Simulation summary

| compound | symmetry | system | method | remark | result |
|---|---|---|---|---|---|
| AlB$_{2}$N$_{2}$P | P3m1, #156 | +0.75% biaxial strain parallel to (0001) | r²SCAN | - | a-axis lattice constant 3.010 angstrom; lattice constant c 7.406 angstrom; density 3.075 g/cm3; average distance from each atom to its closest neighbor 1.656 angstrom; shortest N–neighbor distance in the first coordination shell 1.521 angstrom; longest N bond length in the first coordination shell 1.572 angstrom |
| Al$_{2}$NP | R-3m, #166 | - | r²SCAN | doubtful: it includes the strain energy of another functional's geometry | formation enthalpy -0.49 eV/atom |